Computed values

Compound & Space group & Functional & Result \\
\hline
ZrNI & R-3m & rev-vdW-DF2 & V/N 21.0 Å³ per atom \\
Lu5PtTe4 & I4/m & r²SCAN+rVV10 & width of the energy window where the principal components of Re ε differ in sign 0.00 eV; CIELAB chroma C*$_{ab}$ 2; CIELAB L* 65; a* (redness/greenness) -1; b* (yellowness/blueness) -2; minimum principal-axis plasma energy ħω_p,min 1.89 eV \\
Ge4Te2SeS & Cm & rev-vdW-DF2 & calculated band gap E$_g$ 0.58 eV \\
Rb$_3$TlF$_6$ (rubidium thallium fluoride) & R$\bar{3}$ & HSE06 & calculated band gap E$_g$ 5.73 eV \\